Computed values

Crystal  Space group  System  Theory  Remark  Result
I-copper tungsten sulfide  I4̄2m  hole-type charge carriers  HSE06 with spin–orbit coupling  -  Seebeck coefficient S at T = 300 K and doping concentration 1e+18 cm⁻³ 567 μV/K; Seebeck coefficient S at T = 300 K and doping concentration 1e+19 cm⁻³ 371 μV/K; Seebeck coefficient S at T = 300 K and doping concentration 1e+20 cm⁻³ 192 μV/K; Seebeck coefficient S at T = 300 K and doping concentration 1e+21 cm⁻³ 81 μV/K
triclinic Na₂PdSe₂O₈  P1̄  conduction electrons  HSE06 with spin–orbit coupling  The electrons are so heavy that they may hop rather than move in bands, which the calculation assumes  Seebeck coefficient S at T = 300 K and doping concentration 1e+18 cm⁻³ -728 μV/K; Seebeck coefficient S at T = 300 K and doping concentration 1e+19 cm⁻³ -530 μV/K; Seebeck coefficient S at T = 300 K and doping concentration 1e+20 cm⁻³ -332 μV/K; Seebeck coefficient S at T = 300 K and doping concentration 1e+21 cm⁻³ -141 μV/K
cubic NiDySb  F4̄3m  hole-type charge carriers  DFT-HSE06  -  Seebeck coefficient S at T = 300 K and doping concentration 1e+18 cm⁻³ 445 μV/K; Seebeck coefficient S at T = 300 K and doping concentration 1e+19 cm⁻³ 251 μV/K; Seebeck coefficient S at T = 300 K and doping concentration 1e+20 cm⁻³ 91 μV/K; Seebeck coefficient S at T = 300 K and doping concentration 1e+21 cm⁻³ 23 μV/K
triclinic RbYSeO₃Cl₂  P1̄  conduction electrons  HSE06 with spin–orbit coupling  The electrons are so heavy that they may hop rather than move in bands, which the calculation assumes  Seebeck coefficient S at T = 300 K and doping concentration 1e+18 cm⁻³ -759 μV/K; Seebeck coefficient S at T = 300 K and doping concentration 1e+19 cm⁻³ -561 μV/K; Seebeck coefficient S at T = 300 K and doping concentration 1e+20 cm⁻³ -363 μV/K; Seebeck coefficient S at T = 300 K and doping concentration 1e+21 cm⁻³ -166 μV/K
chalcopyrite lithium selenoindate  -  hole-type charge carriers  r²SCAN with spin–orbit coupling  -  Seebeck coefficient S at T = 300 K and doping concentration 1e+18 cm⁻³ 524 μV/K; Seebeck coefficient S at T = 300 K and doping concentration 1e+19 cm⁻³ 332 μV/K; Seebeck coefficient S at T = 300 K and doping concentration 1e+20 cm⁻³ 168 μV/K; Seebeck coefficient S at T = 300 K and doping concentration 1e+21 cm⁻³ 57 μV/K
monoclinic ZrTl₂S₃  P2₁/m  conduction electrons  r²SCAN with spin–orbit coupling  The undoped crystal's own electrons and holes change the coefficient by 10 μV/K or more up to 10¹⁸ per cm³ at 900 K, and the second set's often at heavier doping and lower temperature too. Those values hang on the gap, and on giving electrons and holes the same relaxation time. r2SCAN usually makes a gap too narrow. HSE06 gives these bands a gap of 1.31 eV  Seebeck coefficient S at T = 300 K and doping concentration 1e+18 cm⁻³ -622 μV/K; Seebeck coefficient S at T = 300 K and doping concentration 1e+19 cm⁻³ -424 μV/K; Seebeck coefficient S at T = 300 K and doping concentration 1e+20 cm⁻³ -231 μV/K; Seebeck coefficient S at T = 300 K and doping concentration 1e+21 cm⁻³ -61 μV/K
monoclinic BiO₂ (dibismuth tetroxide)  C2/c  conduction electrons  r²SCAN with spin–orbit coupling  -  Seebeck coefficient S at T = 300 K and doping concentration 1e+18 cm⁻³ -534 μV/K; Seebeck coefficient S at T = 300 K and doping concentration 1e+19 cm⁻³ -338 μV/K; Seebeck coefficient S at T = 300 K and doping concentration 1e+20 cm⁻³ -156 μV/K; Seebeck coefficient S at T = 300 K and doping concentration 1e+21 cm⁻³ -38 μV/K
tetragonal CuAg₂PS₄  I4̄  hole-type charge carriers  HSE06 with spin–orbit coupling  -  Seebeck coefficient S at T = 300 K and doping concentration 1e+18 cm⁻³ 624 μV/K; Seebeck coefficient S at T = 300 K and doping concentration 1e+19 cm⁻³ 428 μV/K; Seebeck coefficient S at T = 300 K and doping concentration 1e+20 cm⁻³ 248 μV/K; Seebeck coefficient S at T = 300 K and doping concentration 1e+21 cm⁻³ 124 μV/K
tetragonal RhTbSi₃  I4mm  hole-type charge carriers  DFT-HSE06  -  Seebeck coefficient S at T = 300 K and doping concentration 1e+18 cm⁻³ 2 μV/K; Seebeck coefficient S at T = 300 K and doping concentration 1e+19 cm⁻³ 2 μV/K; Seebeck coefficient S at T = 300 K and doping concentration 1e+20 cm⁻³ 2 μV/K; Seebeck coefficient S at T = 300 K and doping concentration 1e+21 cm⁻³ 1 μV/K
Ge2SiO6  C2/c  electrons  r²SCAN with spin–orbit coupling  -  Seebeck coefficient S at T = 300 K and doping concentration 1e+18 cm⁻³ -404 μV/K; Seebeck coefficient S at T = 300 K and doping concentration 1e+19 cm⁻³ -213 μV/K; Seebeck coefficient S at T = 300 K and doping concentration 1e+20 cm⁻³ -69 μV/K
fersmite (calcium metaniobate)  -  conduction electrons  r²SCAN with spin–orbit coupling  The electrons are so heavy that they may hop rather than move in bands, which the calculation assumes  Seebeck coefficient S at T = 300 K and doping concentration 1e+18 cm⁻³ -791 μV/K; Seebeck coefficient S at T = 300 K and doping concentration 1e+19 cm⁻³ -593 μV/K; Seebeck coefficient S at T = 300 K and doping concentration 1e+20 cm⁻³ -394 μV/K; Seebeck coefficient S at T = 300 K and doping concentration 1e+21 cm⁻³ -197 μV/K
spinel SnInCuS₄  Imma  conduction electrons  HSE06 with spin–orbit coupling  -  Seebeck coefficient S at T = 300 K and doping concentration 1e+18 cm⁻³ -431 μV/K; Seebeck coefficient S at T = 300 K and doping concentration 1e+19 cm⁻³ -243 μV/K; Seebeck coefficient S at T = 300 K and doping concentration 1e+20 cm⁻³ -87 μV/K; Seebeck coefficient S at T = 300 K and doping concentration 1e+21 cm⁻³ -21 μV/K
monoclinic Al₂Cu₂TeS₃  C2  conduction electrons  HSE06 with spin–orbit coupling  -  Seebeck coefficient S at T = 300 K and doping concentration 1e+18 cm⁻³ -328 μV/K; Seebeck coefficient S at T = 300 K and doping concentration 1e+19 cm⁻³ -148 μV/K; Seebeck coefficient S at T = 300 K and doping concentration 1e+20 cm⁻³ -46 μV/K
skutterudite rhodium triantimonide  -  hole-type charge carriers  HSE06 with spin–orbit coupling  -  Seebeck coefficient S at T = 300 K and doping concentration 1e+18 cm⁻³ 113 μV/K; Seebeck coefficient S at T = 300 K and doping concentration 1e+19 cm⁻³ 51 μV/K
triclinic Sc₄Zr₃O₁₂ (scandium zirconate)  P1  hole-type charge carriers  r²SCAN with spin–orbit coupling  The holes are so heavy that they may hop rather than move in bands, which the calculation assumes  Seebeck coefficient S at T = 300 K and doping concentration 1e+18 cm⁻³ 731 μV/K; Seebeck coefficient S at T = 300 K and doping concentration 1e+19 cm⁻³ 532 μV/K; Seebeck coefficient S at T = 300 K and doping concentration 1e+20 cm⁻³ 334 μV/K; Seebeck coefficient S at T = 300 K and doping concentration 1e+21 cm⁻³ 134 μV/K
monoclinic ZnBi₂O₄  C2/m  hole-type charge carriers  r²SCAN with spin–orbit coupling  -  Seebeck coefficient S at T = 300 K and doping concentration 1e+18 cm⁻³ 540 μV/K; Seebeck coefficient S at T = 300 K and doping concentration 1e+19 cm⁻³ 344 μV/K; Seebeck coefficient S at T = 300 K and doping concentration 1e+20 cm⁻³ 158 μV/K; Seebeck coefficient S at T = 300 K and doping concentration 1e+21 cm⁻³ 64 μV/K